DFT results

Crystal; Space group; Case; Theory; Remark; Result
NaLiS2; P63/mmc; -1.6% uniaxial strain along [1-100]; PET-OMAD-S (machine-learned potential); -; "strain energy per atom 0.668 meV/atom; σ (uniaxial, tension positive) -0.702 GPa"
B2 cesium iodide; -; (110)-plane biaxial strain: -2.4%; PBEsol; -; "strain energy per atom 4.966 meV/atom; average in-plane stress (tensile positive) -0.750 GPa"
Ta2CS; Amm2; +0.8% biaxial strain in the (001) plane; PBEsol; -; "strain energy per atom 1.106 meV/atom; average in-plane stress (tensile positive) 1.605 GPa"
CFKO3Sr; P-6m2, No. 187; (0001)-plane biaxial strain: -1%; PET-OMat-S+D3(BJ) (machine-learned potential); -; "strain energy per atom 1.253 meV/atom; average in-plane stress (tensile positive) -1.272 GPa"
In2PSb; P3m1; +0.5% biaxial strain in the (11-20) plane; PBEsol; -; "strain energy per atom 0.424 meV/atom; average in-plane stress (tensile positive) 0.468 GPa"
ordered W0.5Mo0.5GeSi; Cm, No. 8; (001)-plane biaxial strain: -2%; PET-OMat-S (machine-learned potential); -; "strain energy per atom 17.96 meV/atom; average in-plane stress (tensile positive) -10.43 GPa"
N4NbTi3; I4/mmm, No. 139; (110)-plane biaxial strain: +0.5%; GFN1-xTB (tight binding); -; "strain energy per atom 0.603 meV/atom; average in-plane stress (tensile positive) 1.984 GPa"
InGaAlP3; P3m1; +2% biaxial strain in the (0001) plane, other dimensions held; r2SCAN; -; "strain energy per atom 10.36 meV/atom; average in-plane stress (tensile positive) 3.589 GPa"
WMoCo6; P-6m2; +1% uniaxial strain along [11-20]; MACE-MPA-0 (machine-learned potential); -; "strain energy per atom 1.344 meV/atom; σ (uniaxial, tension positive) 3.680 GPa"
CaAgO2; Cmme; -2.4% uniaxial strain along [001]; MACE-MPA-0 (machine-learned potential); -; "strain energy per atom 2.558 meV/atom; σ (uniaxial, tension positive) -2.490 GPa"
MoO9W2; Cmmm, No. 65; (001)-plane biaxial strain: +2.4%; PET-OMat-S (machine-learned potential); -; "strain energy per atom 22.68 meV/atom; average in-plane stress (tensile positive) 9.321 GPa"
h-boron nitride; P63/mmc, No. 194; (0001)-plane biaxial strain: +1.2%; LDA; -; "strain energy per atom 8.630 meV/atom; average in-plane stress (tensile positive) 12.79 GPa"
ordered In0.5Ga0.5S0.5Se0.5; R3m, No. 160; (0001)-plane biaxial strain: +1.6%; PBE+D3(BJ); -; "strain energy per atom 3.665 meV/atom; average in-plane stress (tensile positive) 1.492 GPa"
Al3In3N5P; P3m1, No. 156; (0001)-plane biaxial strain: +1.6%; r2SCAN; doubtful; strain energy per atom 4.602 meV/atom
Au4InAg; R3; +2% biaxial strain in the (0001) plane; SevenNet-l3i5 (machine-learned potential); -; "strain energy per atom 2.101 meV/atom; average in-plane stress (tensile positive) 0.929 GPa"
In2Al3As5; R3m; +3% biaxial strain in the (0001) plane; PET-OMAD-S+D3(BJ) (machine-learned potential); -; "strain energy per atom 17.40 meV/atom; average in-plane stress (tensile positive) 3.685 GPa"